Simulation summary

r2SCAN+U gives CuAu2O4 in P21/c, no. 14 a magnetic moment of 0.0 μB/atom.